crystal	case	functional	remark	optical permittivity perpendicular to c	optical permittivity along c
Be and Sn co-doped wurtzite GaN (4.17% and 4.17% of cation sites, respectively)	0 GPa, Ga₄₄Be₂Sn₂N₄₈ quasirandom supercell, single configuration	r²SCAN	the same calculation in r2SCAN+rVV10 missed its lab check	5.45	5.62
GaN (wurtzite), Sc content 16.7% of all cation sites, Sc in alternate (0001) layers only	relaxed lattice, Ga₄₀Sc₈N₄₈ simulation cell	DFT-LDA	the same calculation in r2SCAN+rVV10 missed its lab check	5.96	6.07
wurtzite AlN with Mg on 12.5% of the cation sites and Mo on 4.17% of the cation sites	stress-free, one quasi-random Al40Mg6Mo2N48 cell	r²SCAN	the same calculation in r2SCAN+rVV10 missed its lab check	4.67	5.10
wurtzite AlN with Zn on 16.7% of the cation sites and Ge on 16.7% of the cation sites	stress-free, one quasi-random Al32Zn8Ge8N48 cell	r²SCAN	the same calculation in r2SCAN+rVV10 missed its lab check	4.67	4.86
wurtzite AlN doped with Ca on 6.25% of cation sites and charge-compensated by vacancies on 2.08% of the N sites	0 GPa, Al₄₅Ca₃N₄₇ quasirandom supercell, single configuration	GGA-PBEsol	the same calculation in r2SCAN+rVV10 missed its lab check	4.80	5.05
magnesium-doped wurtzite ZnO (66.7% of cation sites)	(0001) thin film under +2% biaxial strain, one quasirandom Mg₃₂Zn₁₆O₄₈ supercell	r²SCAN	the same calculation in r2SCAN+rVV10 missed its lab check	3.18	3.26
Be and Hf co-doped wurtzite AlN (8.33% and 8.33% of cation sites, respectively)	0 GPa, Al₄₀Be₄Hf₄N₄₈ quasirandom supercell, single configuration	r2SCAN+rVV10	this method missed its lab check	4.54	4.80
Ca and Sn co-doped wurtzite GaN (12.5% and 12.5% of cation sites, respectively)	0 GPa, Ga₃₆Ca₆Sn₆N₄₈ quasirandom supercell, single configuration	GGA-PBEsol	the same calculation in r2SCAN+rVV10 missed its lab check; the gap is narrow, which makes responses unsure	6.57	6.82
Ca and Ge co-doped wurtzite AlN (12.5% and 12.5% of cation sites, respectively)	0 GPa, Al₃₆Ca₆Ge₆N₄₈ quasirandom supercell, single configuration	r²SCAN	the same calculation in r2SCAN+rVV10 missed its lab check	4.56	4.69
cadmium-doped wurtzite ZnO (25% of cation sites)	(0001) thin film under +1% biaxial strain, one quasirandom Zn₃₆Cd₁₂O₄₈ supercell	GGA-PBEsol	the same calculation in r2SCAN+rVV10 missed its lab check; the gap is narrow, which makes responses unsure	6.78	6.47
lutetium-doped wurtzite GaN (4.17% of cation sites)	0 GPa, Ga₄₆Lu₂N₄₈ quasirandom supercell, single configuration	r²SCAN	the same calculation in r2SCAN+rVV10 missed its lab check	5.45	5.60
wurtzite AlN with B on 12.5% of the cation sites	stress-free, one quasi-random Al42B6N48 cell	GGA-PBEsol	the same calculation in r2SCAN+rVV10 missed its lab check	4.66	4.88
Sr and Ti co-doped wurtzite AlN (4.17% and 4.17% of cation sites, respectively)	0 GPa, Al₄₄Sr₂Ti₂N₄₈ quasirandom supercell, single configuration	GGA-PBEsol	the same calculation in r2SCAN+rVV10 missed its lab check	4.89	5.13
gadolinium-doped wurtzite GaN (16.7% of cation sites)	0 GPa, Ga₄₀Gd₈N₄₈ quasirandom supercell, single configuration	GGA-PBEsol	the same calculation in r2SCAN+rVV10 missed its lab check	6.41	6.54
wurtzite AlN with La on 25% of the cation sites, with the dopants filling whole columns along c	stress-free, Al36La12N48 cell	r²SCAN	the same calculation in r2SCAN+rVV10 missed its lab check	5.60	5.40
wurtzite GaN with Mg on 4.17% of the cation sites and Ge on 4.17% of the cation sites	stress-free, one quasi-random Ga44Mg2Ge2N48 cell	r²SCAN	the same calculation in r2SCAN+rVV10 missed its lab check	5.35	5.50
boron-doped wurtzite Ga₀.₇₅Sc₀.₂₅N (12.5% of cation sites)	0 GPa, Ga₃₀Sc₁₂B₆N₄₈ quasirandom supercell, single configuration	DFT-LDA	the same calculation in r2SCAN+rVV10 missed its lab check	6.25	6.38
wurtzite GaN with Mg on 6.25% of the cation sites and Mo on 2.08% of the cation sites	stress-free, one quasi-random Ga44Mg3MoN48 cell	DFT-LDA	the same calculation in r2SCAN+rVV10 missed its lab check	5.92	6.18
Ca and Zr co-doped wurtzite AlN (16.7% and 16.7% of cation sites, respectively)	(0001) thin film under 0% biaxial strain, one quasirandom Al₃₂Ca₈Zr₈N₄₈ supercell	GGA-PBEsol	the same calculation in r2SCAN+rVV10 missed its lab check	5.60	5.81
Ca and Zr co-doped wurtzite AlN (8.33% and 8.33% of cation sites, respectively)	(0001) thin film under -2% biaxial strain, one quasirandom Al₄₀Ca₄Zr₄N₄₈ supercell	GGA-PBEsol	the same calculation in r2SCAN+rVV10 missed its lab check	5.10	5.37
wurtzite Al₀.₆₇Sc₀.₃₃N doped with Zn on 12.5% of cation sites and charge-compensated by vacancies on 4.17% of the N sites	0 GPa, Al₂₆Sc₁₆Zn₆N₄₆ quasirandom supercell, single configuration	r²SCAN	the same calculation in r2SCAN+rVV10 missed its lab check	5.23	5.57
magnesium-doped wurtzite ZnO (16.7% of cation sites)	(0001) thin film under 0% biaxial strain, one quasirandom Zn₄₀Mg₈O₄₈ supercell	DFT-LDA	the same calculation in r2SCAN+rVV10 missed its lab check	4.42	4.51
Zn and Nb co-doped wurtzite GaN (33.3% and 16.7% of cation sites, respectively)	0 GPa, Ga₂₄Zn₁₆Nb₈N₄₈ quasirandom supercell, single configuration	HSE	the same calculation in r2SCAN+rVV10 missed its lab check	5.90	6.15
Mg and Hf co-doped wurtzite AlN (8.33% and 8.33% of cation sites, respectively)	0 GPa, Al₄₀Mg₄Hf₄N₄₈ quasirandom supercell, single configuration	r²SCAN	the same calculation in r2SCAN+rVV10 missed its lab check	4.47	4.72
Y-doped wurtzite AlN (25% of cations replaced), dopants in full columns along [0001]	relaxed lattice, Al₃₆Y₁₂N₄₈ simulation cell	DFT-LDA	the same calculation in r2SCAN+rVV10 missed its lab check	5.41	5.35
Ga and Y co-doped wurtzite AlN (8.33% and 8.33% of cation sites, respectively)	0 GPa, Al₄₀Ga₄Y₄N₄₈ quasirandom supercell, single configuration	r²SCAN	the same calculation in r2SCAN+rVV10 missed its lab check	4.56	4.69
lanthanum-doped wurtzite AlN (33.3% of cation sites)	(0001) thin film under +3% biaxial strain, one quasirandom Al₃₂La₁₆N₄₈ supercell	r2SCAN+rVV10	this method missed its lab check	6.01	5.94
lanthanum-doped wurtzite Al₀.₆₇Sc₀.₃₃N (2.08% of cation sites)	0 GPa, Al₃₁Sc₁₆LaN₄₈ quasirandom supercell, single configuration	r²SCAN	the same calculation in r2SCAN+rVV10 missed its lab check	5.09	5.28
wurtzite Al0.75Sc0.25N with In on 8.33% of the cation sites	stress-free, one quasi-random Al32Sc12In4N48 cell	r²SCAN	the same calculation in r2SCAN+rVV10 missed its lab check	4.95	5.17
lanthanum-doped wurtzite GaN (8.33% of cation sites)	0 GPa, Ga₄₄La₄N₄₈ quasirandom supercell, single configuration	r²SCAN	the same calculation in r2SCAN+rVV10 missed its lab check	5.81	5.94
wurtzite-structure AlN with 12.5% anion-site occupancy by oxygen and 4.17% charge-compensating metal-site vacancies	relaxed lattice, Al₄₆N₄₂O₆ simulation cell	r2SCAN+rVV10	this method missed its lab check	3.97	4.15
lanthanum-doped wurtzite Al₀.₇₅Sc₀.₂₅N (16.7% of cation sites)	(0001) thin film under -2% biaxial strain, one quasirandom Al₂₈Sc₁₂La₈N₄₈ supercell	r²SCAN	the same calculation in r2SCAN+rVV10 missed its lab check	5.67	5.79